Computed values

[DFT-HSE06] AgIn in P4/nmm: computed bandgap energy = 0.0 eV
[HSE06+D3(BJ)] platinum tin palladium selenide Pt₂SnPdSe₈ in P1̄, #2: computed bandgap energy = 0.0 eV
[evGW0@r²SCAN] cesium copper telluride CsCuTe in P6̄m2, #187: computed bandgap energy = 1.4 eV
[DFT-r2SCAN] MnTe in Cmc21, -1.2% biaxial strain in the (100) plane: computed bandgap energy = 2.0 eV [lab value: unstrained MnTe (hexagonal, P63/mmc): optical gap = 1.35 eV (80 K, optical absorption)]
[PBE0] ordered Hf₀.₅Zr₀.₅O₂ in Cmmm, #65, +1% biaxial strain in the (100) plane: computed bandgap energy = 6.0 eV
[DD-r²SCANH] RhNaRb₂I₂Br₄ in C2/m, #12: computed bandgap energy = 3.7 eV
[PBEsol+DMFT] Sr2Ni3 in P-3m1: computed bandgap energy = 0.0 eV
[HSE12] calcium hafnium selenide Ca₂HfSe₄ in I4/mmm, #139: computed bandgap energy = 0.8 eV